Simulation summary

According to harmonic transition-state theory on rev-vdW-DF2, the decomposition of surface-bound MoO₂I₂ to surface-bound MoOI₂ and O on Mo(321) with 10.8 coadsorbed H atoms per nm² (in-plane cell area 1.11 nm²) (remark: this method missed its lab check on clean surfaces' barriers; the layer rearranges into a higher form than its reference, and a lower one may exist; may be too fast, as any rise to the separated fragments isn't counted) has a common logarithm of the reaction probability per surface collision from the gas phase at 300 °C, layer blocking not included of 0.0.
At the harmonic transition-state theory on RPBE//rev-vdW-DF2 level, bond cleavage in (CH₃)₂NNH₂* yielding CH₃N(CH₂)NH₂* and H* on the (111) facet of Rh after preadsorption of 1.9 C5H4Et per nm² (in-plane cell area 1.57 nm²) (remark: any barrier to entering the layer is left out; may be too fast, as any rise to the separated fragments isn't counted) shows a common logarithm of the reaction probability per surface collision from the gas phase at 300 °C, layer blocking not included of -13.7.
According to harmonic transition-state theory on optB88-vdW//rev-vdW-DF2, HCOOH(ads) → COOH(ads) + H(ads) on acetylacetonate-covered Ru(101̄5) (1.8 ligands/nm²) (1.69 nm² cell, acac: acetylacetonate) (remark: the same calculation in rev-vdW-DF2 missed its lab check on clean surfaces' barriers; any barrier to entering the layer is left out; the saddle is mainly another motion than the bond's breaking) has a common logarithm of the reaction probability per surface collision from the gas phase at 300 °C, layer blocking not included of 0.0.
At the harmonic transition-state theory on optB88-vdW//rev-vdW-DF2 level, the reaction Ir(hfac)(CO)₂* → Ir(CF₃C(O)CC(CF₃)O)(CO)₂* + H* on Ir(211) precovered with 7.7 NH per nm² (1.82 nm² cell, hfac: hexafluoroacetylacetonate) (remark: the same calculation in rev-vdW-DF2 missed its lab check on clean surfaces' barriers; the barrier may be far too high, as the path may not begin at the reactant's lowest pose; may be too fast, as any rise to the separated fragments isn't counted) shows a common logarithm of the reaction probability per surface collision from the gas phase at 300 °C, layer blocking not included of -4.1.
According to harmonic transition-state theory on rev-vdW-DF2, the splitting of adsorbed SiH₂I₂ into adsorbed SiH₂I and one I adatom on the Si-terminated (112) face of tetragonal WSi₂ precovered with iodine at an areal density of 5.6 atoms/nm² (in-plane cell area 1.24 nm²) (remark: this method missed its lab check on clean surfaces' barriers; the layer has a lower arrangement that the search missed; the surface itself rearranges; the layer rearranges into a higher form than its reference, and a lower one may exist; may include a further rebuilding of the surface) has a common logarithm of the reaction probability per surface collision from the gas phase at 300 °C, layer blocking not included of -15.4.
According to harmonic transition-state theory on r2SCAN+rVV10//rev-vdW-DF2, the reaction SiH3N(CH3)2* → SiH2N(CH3)2* + H* on Si-terminated TaSi2(10-12) precovered with 7.9 Br per nm² (1.53 nm² cell) (remark: the same calculation in rev-vdW-DF2 missed its lab check on clean surfaces' barriers; the layer has a lower arrangement that the search missed; the surface itself rearranges; the layer rearranges into a higher form than its reference, and a lower one may exist; may include a further rebuilding of the surface; may be too fast, as any rise to the separated fragments isn't counted) has a common logarithm of the reaction probability per surface collision from the gas phase at 300 °C, layer blocking not included of -13.6.
At the harmonic transition-state theory on optB88-vdW//rev-vdW-DF2 level, Cl loss from adsorbed Al(CH₃)₂Cl to give Al(CH₃)₂* and Cl* on the Al/Sc termination of Al₃Sc(111) after preadsorption of 5.2 I atoms nm⁻² (in-plane cell area 1.16 nm²) (remark: the same calculation in rev-vdW-DF2 missed its lab check on clean surfaces' barriers; the saddle has no imaginary mode on a rigid slab; any barrier to entering the layer is left out; may be too fast, as any rise to the separated fragments isn't counted) shows a common logarithm of the reaction probability per surface collision from the gas phase at 300 °C, layer blocking not included of -0.6.